First-principles data

* LiLuZn (space group P-62m): DFT-PBEsol ρ 7.080 g cm⁻³, ⟨dNN⟩ 2.719 angstrom, unit cell dimension a 6.678 angstrom, lattice constant c 4.505 angstrom, ⟨dNN⟩ (Li site, 12-fold coordination) 2.993 angstrom
* hexagonal Nb3W3Ge2Si (space group P-62m): DFT-r2SCAN ρ 11.75 g cm⁻³, ⟨dNN⟩ 2.584 angstrom, unit cell dimension a 7.011 angstrom, lattice constant c 3.333 angstrom, ⟨dNN⟩ (Nb site, 13-fold coordination) 2.927 angstrom
* orthorhombic SrCaMg4Si2Sn2 (space group Amm2): DFT-r2SCAN ρ 3.485 g cm⁻³, ⟨dNN⟩ 2.845 angstrom, unit cell dimension a 6.468 angstrom, length of lattice vector b 6.472 angstrom, lattice constant c 11.80 angstrom, ⟨dNN⟩ (Si site, 5-fold coordination) 2.711 angstrom
* tetragonal KCdF2Br (space group P4/mmm): DFT-HSE06 ρ 4.028 g cm⁻³, ⟨dNN⟩ 2.531 angstrom, unit cell dimension a 4.478 angstrom, lattice constant c 5.538 angstrom, ⟨dNN⟩ (F site, 2-fold coordination) 2.239 angstrom
* Zr2SnSSe5 (space group P3m1): r²SCAN+D3(BJ) ρ 5.305 g cm⁻³, ⟨dNN⟩ 2.667 angstrom, unit cell dimension a 3.778 angstrom, lattice constant c 18.43 angstrom, ⟨dNN⟩ (Zr site, 6-fold coordination) 2.663 angstrom
* tetragonal Rb4OSe (space group P4/mmm): DFT-r2SCAN ρ 3.558 g cm⁻³, ⟨dNN⟩ 3.125 angstrom, unit cell dimension a 5.158 angstrom, lattice constant c 7.662 angstrom, ⟨dNN⟩ (O site, 8-fold coordination) 3.078 angstrom
* Co2FeSn (space group P4/mmm): DFT-r2SCAN ρ 9.099 g cm⁻³, ⟨dNN⟩ 2.589 angstrom, unit cell dimension a 4.167 angstrom, lattice constant c 3.073 angstrom, ⟨dNN⟩ (Sn site, 8-fold coordination) 2.589 angstrom
* orthorhombic Pd3In (space group Pmmn): DFT-r2SCAN ρ 11.27 g cm⁻³, ⟨dNN⟩ 2.783 angstrom, unit cell dimension a 4.614 angstrom, length of lattice vector b 5.811 angstrom, lattice constant c 4.772 angstrom, ⟨dNN⟩ (In site, 12-fold coordination) 2.833 angstrom
* rock-salt cadmium(II) sulfide (space group Fm-3m), uniaxially strained by +4.5% along [001]: DFT-HSE06 ρ 5.794 g cm⁻³, ⟨dNN⟩ 2.695 angstrom, shortest bond length from S to its first coordination sphere 2.695 angstrom, maximum first-shell S–neighbour separation r_max 2.849 angstrom, average lateral strain -1.142 % [experiment: unstrained CdS (greenockite, hexagonal, P63mc): density = 4.82 g/cm³]
* rhombohedral Hg5Se4Te (space group R3m): DFT-r2SCAN ρ 7.820 g cm⁻³, ⟨dNN⟩ 2.689 angstrom, unit cell dimension a 4.429 angstrom, lattice constant c 54.23 angstrom, ⟨dNN⟩ (Hg site, 4-fold coordination) 2.713 angstrom
* tetragonal Pb4CdS3Se2 (space group I4mm): DFT-HSE06 ρ 7.443 g cm⁻³, ⟨dNN⟩ 2.805 angstrom, unit cell dimension a 4.235 angstrom, lattice constant c 29.74 angstrom, ⟨dNN⟩ (Cd site, 6-fold coordination) 2.903 angstrom
* CsInCl3 (space group R-3): DFT-r2SCAN ρ 3.524 g cm⁻³, ⟨dNN⟩ 2.806 angstrom, unit cell dimension a 7.858 angstrom, lattice constant c 18.72 angstrom, average distance from Cs to its 6 nearest neighbors 3.735 angstrom
* orthorhombic NiSiGe (space group Pmn2_1): DFT-r2SCAN ρ 6.131 g cm⁻³, ⟨dNN⟩ 2.327 angstrom, unit cell dimension a 2.708 angstrom, length of lattice vector b 5.615 angstrom, lattice constant c 5.679 angstrom, ⟨dNN⟩ (Ni site, 8-fold coordination) 2.446 angstrom
* trigonal MgHg2SSe2 (space group P3m1): DFT-r2SCAN ρ 7.773 g cm⁻³, ⟨dNN⟩ 2.759 angstrom, unit cell dimension a 3.947 angstrom, lattice constant c 9.747 angstrom, ⟨dNN⟩ (Hg site, 6-fold coordination) 2.847 angstrom
* tetragonal VFe2ZnN (space group P4/mmm): DFT-r2SCAN (remark: not the ground state) ρ 7.045 g cm⁻³, ⟨dNN⟩ 2.069 angstrom, unit cell dimension a 3.787 angstrom, lattice constant c 3.978 angstrom, ⟨dNN⟩ (V site, 2-fold coordination) 1.989 angstrom
* ZnAl2Te4 (space group P-42m): DFT-r2SCAN ρ 4.853 g cm⁻³, ⟨dNN⟩ 2.647 angstrom, unit cell dimension a 5.943 angstrom, lattice constant c 6.100 angstrom, ⟨dNN⟩ (Te site, 3-fold coordination) 2.650 angstrom [experiment: ZnAl2Te4 (phase not stated): density = 4.95 g/cm³ (structure assignment uncertain)]
* tetragonal RbKTe (space group P4/nmm): DFT-HSE06 ρ 3.105 g cm⁻³, ⟨dNN⟩ 3.530 angstrom, unit cell dimension a 5.435 angstrom, lattice constant c 9.130 angstrom, ⟨dNN⟩ (K site, 4-fold coordination) 3.481 angstrom
* tetragonal Ta2W3IrAl2 (space group P4mm): DFT-r2SCAN ρ 15.16 g cm⁻³, ⟨dNN⟩ 2.730 angstrom, unit cell dimension a 3.294 angstrom, lattice constant c 11.71 angstrom, ⟨dNN⟩ (W site, 14-fold coordination) 2.929 angstrom
* rock-salt germanium carbide: DFT-r2SCAN ρ 6.848 g cm⁻³, ⟨dNN⟩ 2.173 angstrom, unit cell dimension a 4.346 angstrom, minimum distance from Ge to any other atom 2.173 angstrom
* CsAgH3 (space group I4/mmm): DFT-PBEsol ρ 4.720 g cm⁻³, ⟨dNN⟩ 1.965 angstrom, unit cell dimension a 6.085 angstrom, lattice constant c 9.268 angstrom, ⟨dNN⟩ (Cs site, 12-fold coordination) 3.167 angstrom
* LiGaS2 (space group P-4m2): DFT-r2SCAN ρ 2.970 g cm⁻³, ⟨dNN⟩ 2.319 angstrom, unit cell dimension a 3.704 angstrom, lattice constant c 5.736 angstrom, ⟨dNN⟩ (Ga site, 4-fold coordination) 2.294 angstrom [experiment: LiGaS2 (Pna21): density = 2.94 g/cm³ (calculated X-ray density)]
* rhombohedral cobalt (space group R-3m): DFT-r2SCAN ρ 9.163 g cm⁻³, ⟨dNN⟩ 2.471 angstrom, unit cell dimension a 2.472 angstrom, lattice constant c 18.16 angstrom, ⟨dNN⟩ (Co site, 12-fold coordination) 2.472 angstrom [experiment: Co (α, hcp, P63/mmc): density = 8.9 g/cm³ (293 K)]
* tetragonal BaMg2Cu2 (space group I4/mmm): DFT-r2SCAN ρ 4.405 g cm⁻³, ⟨dNN⟩ 2.845 angstrom, unit cell dimension a 4.404 angstrom, lattice constant c 12.17 angstrom, ⟨dNN⟩ (Ba site, 16-fold coordination) 3.567 angstrom
* hexagonal Sc2MoB6 (space group P6/mmm): DFT-r2SCAN ρ 4.957 g cm⁻³, ⟨dNN⟩ 1.994 angstrom, unit cell dimension a 5.340 angstrom, lattice constant c 3.401 angstrom, ⟨dNN⟩ (Mo site, 12-fold coordination) 2.447 angstrom
* trigonal Pd3Mg2In (space group P-3m1): DFT-PBEsol ρ 8.300 g cm⁻³, ⟨dNN⟩ 2.725 angstrom, unit cell dimension a 4.504 angstrom, lattice constant c 5.497 angstrom, average distance from In to its 8 nearest neighbors 2.761 angstrom, average distance from Mg to its 8 nearest neighbors 2.752 angstrom
* trigonal Ti3MoCu2 (space group P-3m1): DFT-r2SCAN ρ 6.902 g cm⁻³, ⟨dNN⟩ 2.664 angstrom, unit cell dimension a 4.370 angstrom, lattice constant c 5.334 angstrom, ⟨dNN⟩ (Cu site, 14-fold coordination) 2.850 angstrom
* Ca2ScSe3 (space group Immm): DFT-r2SCAN ρ 4.210 g cm⁻³, ⟨dNN⟩ 2.834 angstrom, unit cell dimension a 4.043 angstrom, length of lattice vector b 5.763 angstrom, lattice constant c 12.26 angstrom, ⟨dNN⟩ (Sc site, 6-fold coordination) 2.817 angstrom
* trigonal Hf2VSSe5 (space group P3m1): r²SCAN+rVV10 ρ 6.627 g cm⁻³, ⟨dNN⟩ 2.589 angstrom, unit cell dimension a 3.640 angstrom, lattice constant c 18.23 angstrom, ⟨dNN⟩ (V site, 6-fold coordination) 2.548 angstrom
* cubic Sc4AsN3 (space group Pm-3m): DFT-r2SCAN ρ 4.429 g cm⁻³, ⟨dNN⟩ 2.405 angstrom, unit cell dimension a 4.810 angstrom, average distance from N to its 6 nearest neighbors 2.405 angstrom, average distance from As to its 6 nearest neighbors 2.405 angstrom
* orthorhombic HfV2WN4 (space group Pmm2): DFT-r2SCAN ρ 11.11 g cm⁻³, ⟨dNN⟩ 2.108 angstrom, unit cell dimension a 2.881 angstrom, length of lattice vector b 5.432 angstrom, lattice constant c 4.968 angstrom, ⟨dNN⟩ (V site, 6-fold coordination) 2.146 angstrom
* rhombohedral Mg3Zn2SeTe4 (space group R3m): DFT-r2SCAN ρ 4.343 g cm⁻³, ⟨dNN⟩ 2.662 angstrom, unit cell dimension a 4.396 angstrom, lattice constant c 54.35 angstrom, ⟨dNN⟩ (Mg site, 4-fold coordination) 2.740 angstrom
* tetragonal Mg2HfRh4In (space group P4/mmm): DFT-r2SCAN ρ 9.977 g cm⁻³, ⟨dNN⟩ 2.726 angstrom, unit cell dimension a 4.444 angstrom, lattice constant c 6.351 angstrom, ⟨dNN⟩ (Hf site, 8-fold coordination) 2.721 angstrom